Calculated properties

HSE06 (relaxed in HSE06) + transition-state theory with r2SCAN prefactors gives amorphous InGaZnO4 with an O vacancy (number of atoms: 168, sample index: 5) (remark: a learned potential made the glass; not checked against measurements; corrected for the glass's own relaxation) an activation energy for defect diffusion (charge +2, 100–400 °C) of 1.18 eV and a log10 of the diffusion prefactor in cm²/s (charge +2, 100 to 400 °C) of -1.6.